Computed values

CdSe (cadmium(II) selenide) (P21/m) (at 1.5 GPa) was studied in DFT (PBEsol), where its density equals 5.901 g/cm³, its mean distance to the nearest neighbour equals 2.580 Å and its mean distance from the Cd site to its first shell of neighbours equals 2.743 Å. In experiments on CdSe (cadmoselite, wurtzite type, P63mc) at ambient pressure, the density is 5.66 g/cm³ (X-ray density). Within vdW-DF-cx, HfTiSi2C4 (P3m1) is found to have a formation energy of -0.08 eV per atom.